compound  symmetry  system  functional  remark  result
rock-salt ErP  -  aluminum dissolved at low concentration  DFT (r2SCAN)  it replaces Er; with a chemical potential of -3.72 eV for the replaced atom  impurity solution energy relative to its pure element 0.36 eV
orthorhombic TiCoSi  Pnma, No. 62  tin dissolved at low concentration  DFT (r2SCAN)  it replaces Si; with a chemical potential of -1.37 eV for the replaced atom  impurity solution energy relative to its pure element 0.86 eV
hexagonal Y$_5$Ge$_3$  P6$_3$/mcm, No. 193  palladium dissolved at low concentration  DFT (r2SCAN)  it replaces Ge; with a chemical potential of -2.47 eV for the replaced atom  impurity solution energy relative to its pure element -1.30 eV
tetragonal Sr$_2$Cr$_3$As$_2$O$_2$  I4/mmm, No. 139  nickel dissolved at low concentration  DFT (r2SCAN)  it replaces Cr; with a chemical potential of -0.24 eV for the replaced atom  impurity solution energy relative to its pure element -0.13 eV
YSi2  P6/mmm  dilute Sb solute  DFT (r2SCAN)  it replaces Si; with a chemical potential of 0.0 eV for the replaced atom  impurity solution energy relative to its pure element 1.08 eV
delta-WN  -  sulfur dissolved at low concentration  DFT (r2SCAN)  it replaces N; with a chemical potential of -0.94 eV for the replaced atom  impurity solution energy relative to its pure element 0.99 eV
delta-AuSn  -  indium dissolved at low concentration  DFT (r2SCAN)  it replaces Sn; with a chemical potential of -0.26 eV for the replaced atom  impurity solution energy relative to its pure element -0.64 eV
cubic NbN  Fm$\bar{3}$m, No. 225  silicon dissolved at low concentration  DFT (r2SCAN)  it replaces Nb; with a chemical potential of -0.69 eV for the replaced atom  impurity solution energy relative to its pure element 0.58 eV
L12-ordered Mn$_3$Ir  -  tungsten dissolved at low concentration  DFT (r2SCAN)  it replaces Mn; with a chemical potential of -0.23 eV for the replaced atom  impurity solution energy relative to its pure element 0.87 eV
rhombohedral Ir$_3$Se$_8$  R$\bar{3}$, No. 148  manganese dissolved at low concentration  DFT (r2SCAN)  it replaces Ir; with a chemical potential of -1.3 eV for the replaced atom  impurity solution energy relative to its pure element -1.83 eV
Ag  Fm-3m  dilute Sn solute  DFT (r2SCAN)  it replaces Ag  impurity solution energy relative to its pure element 0.08 eV; dissolution energy at saturation 0.08 eV; volume difference relative to the pure host 5.9 Å³ per solute atom; binding energy E$_b$ of the most strongly bound adjacent solute–vacancy pair 0.15 eV
rhombohedral SrAg$_4$Sb$_2$  R$\bar{3}$m, No. 166  aluminum dissolved at low concentration  DFT (r2SCAN)  it replaces Ag; with a chemical potential of 0.0 eV for the replaced atom  impurity solution energy relative to its pure element 0.53 eV
RuIr3O8  Immm  dilute Co solute  DFT (r2SCAN)  it replaces Ru; with a chemical potential of -1.47 eV for the replaced atom  impurity solution energy relative to its pure element -1.36 eV
orthorhombic Pd$_3$S  Cmcm, No. 63  aluminum dissolved at low concentration  DFT (r2SCAN)  it replaces Pd; with a chemical potential of -0.06 eV for the replaced atom  impurity solution energy relative to its pure element -1.16 eV
rock-salt TaC  -  tungsten dissolved at low concentration  DFT (r2SCAN)  it replaces Ta; with a chemical potential of -1.38 eV for the replaced atom  impurity solution energy relative to its pure element 0.46 eV
B2 RuAl  Pm$\bar{3}$m, No. 221  silicon dissolved at low concentration  DFT (r2SCAN)  it replaces Al; with a chemical potential of -1.42 eV for the replaced atom  impurity solution energy relative to its pure element -1.81 eV
tetragonal ZrPdCuSi$_2$  I$\bar{4}$m2, No. 119  antimony dissolved at low concentration  DFT (r2SCAN)  it replaces Si; with a chemical potential of -0.35 eV for the replaced atom  impurity solution energy relative to its pure element 1.28 eV
δ-Ni$_2$Si  -  copper dissolved at low concentration  DFT (r2SCAN)  it replaces Si; with a chemical potential of -1.27 eV for the replaced atom  impurity solution energy relative to its pure element 0.13 eV
orthorhombic Ti$_3$SiN  Cmcm, No. 63  nickel dissolved at low concentration  DFT (r2SCAN)  it replaces Si; with a chemical potential of -2.0 eV for the replaced atom  impurity solution energy relative to its pure element -0.46 eV
hexagonal MoN  P6$_3$/mmc, No. 194  dilute O on the N site  DFT (r2SCAN)  with a chemical potential of -1.09 eV for the replaced atom  impurity solution energy relative to its pure element -1.69 eV
Ni3In  P63/mmc  dilute Ta solute  DFT (r2SCAN)  it replaces In; with a chemical potential of -0.44 eV for the replaced atom  impurity solution energy relative to its pure element -1.52 eV
tetragonal CaRu$_2$Ge$_2$  I4/mmm, No. 139  dilute B on the Ge site  DFT (r2SCAN)  with a chemical potential of -1.0 eV for the replaced atom  impurity solution energy relative to its pure element -0.32 eV
CaF2-type NiSi$_2$  -  germanium dissolved at low concentration  DFT (r2SCAN)  it replaces Si; with a chemical potential of -0.1 eV for the replaced atom  impurity solution energy relative to its pure element 0.44 eV
tetragonal W$_5$Si$_3$  I4/mcm, No. 140  platinum dissolved at low concentration  DFT (r2SCAN)  it replaces Si; with a chemical potential of -0.47 eV for the replaced atom  impurity solution energy relative to its pure element -0.26 eV
Ti2GaC MAX phase  P63/mmc  dilute Au solute  DFT (r2SCAN)  it replaces Ga; with a chemical potential of -0.89 eV for the replaced atom  impurity solution energy relative to its pure element -0.16 eV
fcc Pt  -  iron dissolved at low concentration  DFT (r2SCAN)  it replaces Pt  impurity solution energy relative to its pure element -1.38 eV; dissolution energy at saturation 0.14 eV; volume difference relative to the pure host -2.0 Å³ per solute atom; magnetic moment m of the solute 3.6 μ_B
Ti3P-type Nb$_3$Si  P4$_2$/n, No. 86  gallium dissolved at low concentration  DFT (r2SCAN)  it replaces Si; with a chemical potential of -1.97 eV for the replaced atom  impurity solution energy relative to its pure element -0.90 eV
ZrRhSn  P-62c  dilute Al solute  DFT (r2SCAN)  it replaces Sn; with a chemical potential of -0.77 eV for the replaced atom  impurity solution energy relative to its pure element -1.03 eV
Zr3AlN  Cmcm  dilute Cu solute  DFT (r2SCAN)  it replaces Al; with a chemical potential of -1.34 eV for the replaced atom  impurity solution energy relative to its pure element -0.28 eV
cubic Li$_{15}$Pd$_4$  I$\bar{4}$3d, No. 220  gold dissolved at low concentration  DFT (r2SCAN)  it replaces Pd; with a chemical potential of -1.1 eV for the replaced atom  impurity solution energy relative to its pure element -1.59 eV
beta-Mn$_3$Al$_9$Si  -  gallium dissolved at low concentration  DFT (r2SCAN)  it replaces Al; with a chemical potential of -0.12 eV for the replaced atom  impurity solution energy relative to its pure element 0.01 eV
tetragonal CaLa$_2$Mg$_3$  P4/mmm, No. 123  aluminum dissolved at low concentration  DFT (r2SCAN)  it replaces Mg; with a chemical potential of -0.23 eV for the replaced atom  impurity solution energy relative to its pure element -0.76 eV